First-principles data

Ca₂Ti₃O₈ (C2/m)
functional: G0W0 from r2SCAN, with spin-orbit coupling where it matters, averaged at 300 K, over all directions
average electron effective mass (G0W0): 2.113 m_0

BeCdSn₂P₄ (I-4)
functional: r2SCAN+rVV10
ΔE_f: -0.21 eV atom⁻¹